Computed values

Pca2_1 ZrO2 (001) slab in vacuum (6 cation layers), polar axis [001], 1 HF added to each side of the 27 Å² surface cell, positive and negative refer to the as-cut polarization by r2SCAN+rVV10 (remark: not checked against measurements; the film left that phase as it relaxed, and what it became depends on the search) → mean bond distance from F to its 2 nearest-neighbor cations at the surface the polarization points toward 2.14 Å, average net atomic charge (Bader) of fluorine with 2 cation neighbors at the polarization's positive face -0.77 e, mean bond distance from O to its 2 nearest-neighbor cations at the surface the polarization points toward 2.00 Å, average net atomic charge (Bader) of oxygen with 2 cation neighbors at the polarization's positive face -1.25 e, mean bond distance from O to its 3 nearest-neighbor cations at the surface the polarization points toward 2.10 Å, average net atomic charge (Bader) of oxygen with 3 cation neighbors at the polarization's positive face -1.32 e